BeCd3Te4 (beryllium cadmium telluride) in P-43m, zinc on the cadmium site (Zn_Cd), 1 in every 12 substituted / B3PW91 / theoretical widest gap near the Fermi level 2.401 eV / theoretical gap between filled and empty levels 2.401 eV
Ca2SiS4 (calcium thiosilicate) in Ama2, neutral silicon-on-sulfur antisite (Si_S) (5-fold site), supercell size: 28 atoms / AM05 / net spin moment of the cell 2 μB / largest spin moment on one atom 1.079 μB
HCoO2 in R-3m, neutral cobalt vacancy defect (Vac_Co), 64-atom cell, μi = μi(pure element) / r2SCAN meta-GGA (remark: doubtful: the cell's symmetry or starting geometry may have kept it from a lower structure) / formation energy 4.88 eV
anticotunnite dilithium oxide, rhenium on the lithium site (Re_Li) (3-fold site), x_Re = 6.25% / MN15 / theoretical gap between filled and empty levels 4.483 eV
BiTaO4 in P-1, Mg substituting for Bi (site 1 of 2), 1 in 4 / mBJ / net spin moment of the cell 1 μB / largest spin moment on one atom 0.285 μB
palmierite-type Ba3Nb2O8 in R-3m, Ca substituting for Ba (6-fold site), 1 in 12 / PET-OMat-S+D3(BJ) (machine-learned potential) / substitution energy 0.44 eV
intermetallic Co2Pd3Ni4 in C2/m / DFT (PBEsol) / longitudinal speed of sound in a polycrystal 5.681 km/s / transverse speed of sound in a polycrystal 2.930 km/s / elastic Debye temperature 427.4 K
Sr2Zr3O8 (strontium zirconium oxide) in C2/m, (110) face, 5.6 Å thick / DFT (PBEsol) / surface energy 1.02 J/m2